Computed values

wurtzite AlN, Ag_{Al} defect, charge -1, spin 1/2, about C3v symmetry, nucleus: N with 4 Al at 1.88 to 1.91 Å, 2.9 Å from the atom with the most spin, mean of 3 alike; r2SCAN on HSE06 geometries; quadrupole coupling eQVzz/h of ¹⁴N: 0.09 MHz; net spin on the atom (in its Voronoi cell): 0.020 electrons
wurtzite GaN in P63mc, Li on Ga's site next to S on N's site, charge +1, spin 1, about Cs symmetry, nucleus: N with 3 Ga at 1.94 to 1.98 Å and 1 Li at 2.12 Å, with the most spin, mean of 2 alike; r2SCAN on HSE06 geometries; quadrupole coupling eQVzz/h of ¹⁴N: 3.46 MHz; net spin on the atom (in its Voronoi cell): 0.683 electrons
hexagonal BN, (O_{N}–V_{B}) defect complex, at the measured lattice, charge 0, spin 1, about C2v symmetry, nucleus: N with 2 B at 1.40 Å, with the most spin, mean of 2 alike; r2SCAN on HSE06 geometries; quadrupole coupling eQVzz/h of ¹⁴N: 4.32 MHz; net spin on the atom (in its Voronoi cell): 0.839 electrons